Calculations on the (100) surface of Co2Pt5Ni3 in C2/m (16.3 Å film) with SOGGA (remark: doubtful: it includes the strain energy of another functional's geometry) yield a specific surface energy of 2.75 J m⁻².
With DFT (r2SCAN), we obtain for the (110) surface of Y2Nb2C3 in C2/m (9.7 Å film) a specific surface energy of 2.08 J m⁻².
With hybrid DFT (HSE06), we obtain for a (11-20) slab of InGa3N2As2 in P3m1 (d_slab = 7.2 Å) (remark: doubtful: it includes the strain energy of another functional's geometry) a specific surface energy of -0.18 J m⁻².
Calculations on a (100) slab of LaInOSe2 in P4/nmm (d_slab = 8.2 Å) with hybrid DFT (HSE06) yield a specific surface energy of 0.39 J m⁻².
Calculations on a (110) slab of RhInBi in F-43m (d_slab = 16.0 Å) with MACE-MPA-0 (machine-learned potential) yield a specific surface energy of 0.58 J m⁻².
With r2SCAN+D3(BJ)-ATM, we obtain for a (100) slab of LiCaBi in Pnma (d_slab = 11.5 Å) a specific surface energy of 1.02 J m⁻².
With vdW-DF-C09, we obtain for a (11-20) slab of La3BiS2 in P-3m1 (d_slab = 6.4 Å) (remark: doubtful: it includes the strain energy of another functional's geometry) a specific surface energy of 1.18 J m⁻².
With DFT-PBEsol, we obtain for a (010) slab of BeGeN2 in Pna2_1 (d_slab = 5.9 Å) a specific surface energy of 2.05 J m⁻².